Crystal; Symmetry; System; Theory; Result
BaAl4Sb2O12; #87; -; DFT (r2SCAN); "clamped-ion dielectric permittivity ε(∞) 3.33; phonon contribution to the static permittivity 7.73; refractive index 1.82; double refraction 0.033; sub-bandgap reflectance 0.085; electronic polarizability 22.4 Å³ per formula unit"
Pr3Si2O7Cl3; P21; at 300 K; DFT (r2SCAN); "frequency at 50% cumulative lattice thermal conductivity 42 cm-1; frequency at 90% cumulative lattice thermal conductivity 166 cm-1"
HfTe3; #11; -; DFT (r2SCAN); "plasma frequency 2.9 eV; v_F,rms 0.53 ×10⁶ m/s; density of states at the Fermi level for both spins 0.35 per eV per atom; electron-phonon coupling strength 0.77; transport EPC parameter 0.92; phonon energy ħω where cumulative λ_tr(ω) reaches λ_tr/2 11 meV"
Ba4In2Se2S5; #127; -; r2SCAN+rVV10; specific heat at constant volume at 298 K 0.280 J/g·K